Bi1 In1 Se3 in P21/m, #11, freestanding sheet, number of layers: 2 | PET-OMat-S+D3(BJ) (machine-learned potential) | cleaving energy 0.37 J m⁻²
GaTe in R3m, sheet, 3 layers | PET-OMat-S+D3(BJ) (machine-learned potential) | cleaving energy 0.32 J m⁻²
carbon in R-3m, #166, freestanding sheet, 1-layer-thick film | DFT-LDA | cleaving energy 0.15 J m⁻²
Ga2 In1 Se3 in Cm, #8, freestanding sheet, number of layers: 2 | PET-OMat-S+D3(BJ) (machine-learned potential) | cleaving energy 0.31 J m⁻²
niobium(IV) selenide in P63/mmc, #194, freestanding sheet, number of layers: 2 | PBE+D3(BJ) | cleaving energy 0.66 J m⁻²
ordered Hf0.5Ti0.5Se2 in C2/m, #12, freestanding sheet, 1-layer-thick film | PBE+D3(BJ) | cleaving energy 0.48 J m⁻²
H3 Mn1 Sn1 in Cmcm, #63, freestanding sheet, number of layers: 2 | DFT-LDA (remark: doubtful) | cleaving energy 0.34 J m⁻²
anhydrous lithium hydroxide in P4/nmm, #129, freestanding sheet, 1-layer-thick film | PBE+D3(BJ) | cleaving energy 0.43 J m⁻²
ordered In0.5Ga0.5Se in P-3m1, #164, freestanding sheet, number of layers: 2 | MACE-MPA-0+D3(BJ) (machine-learned potential) | cleaving energy 0.31 J m⁻²
TiSnS2Se2 in Cm, sheet, 1 layer | r²SCAN+D3(BJ) | cleaving energy 0.32 J m⁻²
boron nitride in P-6m2, #187, freestanding sheet, 1-layer-thick film | rev-vdW-DF2 | cleaving energy 0.34 J m⁻²
Nb1 S1 Te1 in R3m, #160, freestanding sheet, number of layers: 2 | vdW-DF-C09 | cleaving energy 0.54 J m⁻²